Computed values

Within r²SCAN on r²SCAN+rVV10 geometries, a surface Ni atom (bonded to 4 Si, and to Cl of the adsorbate; 0.2 Å above the adsorbate-free surface's top heavy atom) beside reacted SiHCl3 (split into Cl2HSi (on Ni and Si) and Cl (on Si)) on clean NiSi(010) (Pnma setting, b the shortest axis) (coverage 0.89 per nm²) (remark: the thin slab distorts; the surface is metastable, as it has a lower form; other products may be lower) is found to have a ground-state QTAIM charge of Ni of -0.38 e and a q$_{Bader}$(Ni) with the core hole (hole charge included) of 0.00 e.